Within MACE-MPA-0+D3(BJ) (machine-learned potential), ordered Si0.5Ge0.5O2 (P63) (remark: doubtful: the cell and its end members may not have kept one structure) is found to have a mixing energy relative to SiO2 and GeO2 in the P6322 structure of 8.703 meV per atom.
The (11-20) face of ordered Cd0.5Zn0.5O (P3m1) (6.9-Å-thick slab) was studied in WC, where its E_vac − E_CBM equals 5.0 eV.
Within DFT-PBE, v_S^× (site 1 of 3) in PdTa2S6 (C2/m) (27-atom simulation cell) is found to have a D(E) averaged from about 0.4 eV below to about 0.4 eV above EF of 0.248 states/eV per atom.
Within PW91, the (111) surface of Au3Cu (Pm-3m) (4.6 Å film) (remark: doubtful: it includes the strain energy of another functional's geometry) is found to have a surface energy σ of 0.6 J/m².